First-principles data

r²SCAN predicts that La₂Al₂SeS₃ (Pm) (remark: doubtful: the cell and its end members may not have kept one structure) has an energy of mixing ΔE_mix (reference states: LaAlSe₂ and LaAlS₂, both in space group P21/m) of 14.70 meV/atom.
PET-OMat-S (machine-learned potential) gives RbTlCuAuI₄ (C2) (+1% strain along [100], no Poisson relaxation) a ΔE vs. the undeformed cell of 0.206 meV/atom and an applied uniaxial stress (σ > 0 for tension) of 0.147 GPa.
r²SCAN gives HfGaAl (P6̄m2) an in-plane ρλ product of 19.17 10⁻¹⁶ Ω m² and a ρ_0 × λ (∥ c) of 7.450 10⁻¹⁶ Ω m².
SevenNet-0 (machine-learned potential) gives InSn (P4/mmm) (+2% strain along [100], no Poisson relaxation) a minimum optical phonon frequency ω_min at the Γ point (imaginary modes negative) of 15.89 cm-1.